Simulation summary

Calculations on the (110) Nb<sub>2</sub>TiCN<sub>2</sub> surface (space group I4/mmm) (4.3 Å thick) with r²SCAN yield a mean nearest-neighbour (NN) spacing of 2.120 Å, a film thickness (nucleus to nucleus) of 2.397 Å and a shortest interatomic contact of 2.105 Å. Calculations on Fe2Pt5Ni3 (space group P4/mmm) with HISS yield a theoretical energy band gap of 0.00 eV. Calculations on ordered MgSe<sub>0.2</sub>S<sub>0.6</sub>Te<sub>0.2</sub> (space group Cm) with GGA-PBEsol (remark: doubtful) yield an electron band mass of 0.31 mₑ. Calculations on Ru substituting for Bi (site 2 of 2) in SrBi2O4 (space group C2/m) (1 in 8) with rVV10 yield a cell spin magnetic moment of 1 μB and a maximum spin magnetic moment on a single atom of 0.562 μB. Calculations on CoIn6Bi2 (space group P-62m) with r²SCAN yield a mean atomic volume of 25.5 Å³ per atom. Calculations on the (11-20) NbHfVC<sub>3</sub> surface (space group P3m1) (4.7 Å thick) with r2SCAN+rVV10+SOC yield a theoretical energy band gap of 0.00 eV. Calculations on the (10-10) surface of MgPb3S4 (space group R-3m) (3.5 Å film) with r²SCAN yield a surface energy of 0.47 J/m2. Calculations on NiPtCe<sub>2</sub>Mg<sub>4</sub> (space group Pm) with GGA-PBEsol yield an a-axis length of 4.078 Å, a cell length b of 8.356 Å, a lattice parameter c of 5.373 Å, a crystal density of 6.191 g/cm3, a mean nearest-neighbour (NN) spacing of 2.773 Å and an average distance from Ni to its 9 nearest neighbors of 2.787 Å. Calculations on a neutral As-site vacancy (VAs) (site 2 of 5) in ordered In<sub>0.75</sub>Ga<sub>0.25</sub>P<sub>0.375</sub>As<sub>0.625</sub> (space group P1) (32-atom cell, μ<sub>i</sub> = μ<sub>i</sub>(pure element)) with optB88-vdW (remark: doubtful: it includes the strain energy of another functional's geometry) yield a defect formation enthalpy ΔH<sub>f</sub> of 1.80 eV. Calculations on a substitutional Pb impurity at the In site (PbIn) in InPt<sub>2</sub>Mg (space group P4/mmm) (1 out of 8) with SG4 yield a density of electronic states g(E) within roughly 0.4 eV on either side of the Fermi level of 0.301 states/eV per atom. With PET-OMat-S (machine-learned potential), we obtain for Al<sub>4</sub>Au<sub>3</sub>Pd (space group Cc) a mean atomic volume of 17.1 Å³ per atom. Calculations on a substitutional As impurity at the Se site (AsSe) in InHg<sub>2</sub>CsSe<sub>4</sub> (space group I222) (1 out of 16) with r²SCAN yield a theoretical largest E<sub>g</sub> near the Fermi energy of 1.067 eV and a theoretical electronic gap between occupied and empty levels of 1.067 eV. With r2SCAN+D3(BJ), we obtain for a substitutional Bi impurity at the Ga site (BiGa) (site 1 of 2) in ε-GaSe (doped with 25% bismuth) an a-axis length of 3.767 Å, a lattice parameter c of 16.50 Å, an average distance from the dopant site to its 4 nearest neighbors of 2.933 Å and a change in cell volume per atom of 3.374 %. With r²SCAN, we obtain for a neutral Pt-site vacancy (VPt) (11-fold site) in Pt<sub>5</sub>LaSb (space group P-1) (42-atom cell, μ<sub>i</sub> = μ<sub>i</sub>(pure element)) a defect formation enthalpy ΔH<sub>f</sub> of 1.67 eV. Calculations on a neutral In-on-Ga antisite (site 3 of 3) in InGa3AlN5 (space group R3m) (40-atom cell) with HSE06 yield a theoretical largest E<sub>g</sub> near the Fermi energy of 2.010 eV and a theoretical electronic gap between occupied and empty levels of 2.010 eV. Calculations on a substitutional Te impurity at the Se site (TeSe) in Ti<sub>3</sub>Se (space group P1) (1 out of 8) with r2SCAN+D3(BJ)-ATM yield a ΔE<sub>sub</sub> of 1.34 eV. Calculations on ordered Cs<sub>0.5</sub>Rb<sub>0.5</sub>InO (space group Cm) with LDA yield a lowest zone-center optical phonon frequency (negative if imaginary) of 55.91 cm⁻¹. With r2SCAN+D3(BJ), we obtain for FeNbSe<sub>2</sub> (space group P2<sub>1</sub>/c) a mean atomic volume of 20.1 Å³ per atom. With r²SCAN, we obtain for a substitutional Sn impurity at the Zr site (SnZr) (15-fold site) in IrZr<sub>3</sub>N (space group Cmcm) (1 out of 18) an a-axis length of 3.386 Å, a cell length b of 11.52 Å, a lattice parameter c of 8.718 Å, an average distance from the dopant site to its 2 nearest neighbors of 2.725 Å and a change in cell volume per atom of 0.271 %. Calculations on the (10-10) GaHf<sub>6</sub>Sb<sub>2</sub> surface (space group P-62m) (6.5 Å thick) with MACE-MPA-0 (machine-learned potential) yield a surface energy of 1.35 J/m2. Calculations on ZnCd3Hg2S6 (space group P1) with vdW-DF3-opt1 (remark: doubtful: it includes the strain energy of another functional's geometry) yield an E<sub>mix</sub> (ref. Cd<sub>2</sub>HgS<sub>3</sub> and Zn<sub>2</sub>HgS<sub>3</sub>, both Cmc21) of 3.429 meV atom⁻¹. Calculations on MnRh2Si (space group I4/mmm) with r²SCAN yield a density of electronic states g(E) within roughly 0.4 eV on either side of the Fermi level of 0.314 states/eV per atom, a spin polarization near the Fermi level of 1.65 % and a maximum spin magnetic moment on a single atom of 3.823 μB. Calculations on a neutral Yb-on-Cd antisite defect (YbCd) in CdYbGe (space group P31m) (supercell of 27 atoms) with GGA-PBEsol (remark: doubtful) yield a density of electronic states g(E) within roughly 0.4 eV on either side of the Fermi level of 3.621 states/eV per atom. Calculations on the (001) Ba<sub>2</sub>PN<sub>3</sub> surface (space group P-1) (6.3 Å thick) with r²SCAN yield a surface energy of 0.73 J/m2. With r2SCAN+D3(BJ)+SOC, we obtain for the (010) BiAuPtBaSb surface (space group P2<sub>1</sub>/m) (7.2 Å thick) (remark: doubtful: it includes the strain energy of another functional's geometry) a surface energy of 0.85 J/m2. Calculations on a substitutional Te impurity at the Cl site (TeCl) in RhKRb<sub>2</sub>Cl<sub>6</sub> (space group P-3m1) (1 out of 18) with HSE06 yield a theoretical largest E<sub>g</sub> near the Fermi energy of 1.398 eV, a theoretical electronic gap between occupied and empty levels of 1.398 eV, a cell spin magnetic moment of 1 μB and a maximum spin magnetic moment on a single atom of 0.456 μB. Calculations on a (010) surface slab of ZnCdMgTe<sub>3</sub> (film thickness ~9 Å, plane indexed on the ordered lattice, S replacing the outermost Te atoms) with r²SCAN yield an E<sub>vac</sub> − E<sub>VBM</sub> of 5.79 eV. Calculations on AuY (space group Cmcm) with GGA-PBEsol yield a density of electronic states g(E) within roughly 0.2 eV on either side of the Fermi level of 0.699 states/eV per atom and a mean Fermi speed of 3.797 10⁵ m/s. With r²SCAN, we obtain for a neutral Sr vacancy in SrLa2HfO6 (space group R3) (40-atom cell) an avg. 1NN radial relaxation around the defect (+ outward, − inward) of 0.108 Å and a maximum atomic displacement in the host lattice of 0.351 Å. With r2SCAN+rVV10, we obtain for PtMnSe<sub>4</sub> (space group P2/m) a formation energy of -0.54 eV per atom. With r2SCAN+D3(BJ), we obtain for the (110) surface of Zr5TaZn4 (space group P4/mmm) (4.7 Å film) an E<sub>vac</sub> − E<sub>F</sub> of 3.75 eV. Calculations on Al<sub>3</sub>Mn<sub>3</sub>SiGe<sub>2</sub> (space group Fmm2) with r²SCAN yield a mean atomic volume of 12.5 Å³ per atom.